{"compound": "NaAcTi2O6", "space_group": "Amm2", "method": "r²SCAN", "remark": "without LO-TO splitting", "highest Γ-point phonon frequency [cm^-1]": 790}
{"compound": "BaAgCoF6", "space_group": "F-43m", "method": "r²SCAN+U", "remark": "without LO-TO splitting", "highest Γ-point phonon frequency [cm^-1]": 589}
{"compound": "RbBiHf2O6", "space_group": "R3", "method": "r²SCAN", "remark": "without LO-TO splitting", "highest Γ-point phonon frequency [cm^-1]": 807}
{"compound": "CsSb4O6I", "space_group": "P6/mmm", "method": "r²SCAN+rVV10", "remark": "without LO-TO splitting", "highest Γ-point phonon frequency [cm^-1]": 731}
{"compound": "SmSiBO5", "space_group": "P31", "method": "r²SCAN", "remark": "without LO-TO splitting", "highest Γ-point phonon frequency [cm^-1]": 1161}
{"compound": "Ba2PbZrO6", "space_group": "P4/nbm", "method": "r²SCAN", "remark": "without LO-TO splitting", "highest Γ-point phonon frequency [cm^-1]": 776}
{"compound": "LiYMgAs2", "space_group": "P3m1", "method": "HSE", "remark": "without LO-TO splitting", "highest Γ-point phonon frequency [cm^-1]": 359}
{"compound": "LaBN2", "space_group": "Cmc21", "method": "r²SCAN", "remark": "without LO-TO splitting", "highest Γ-point phonon frequency [cm^-1]": 1215}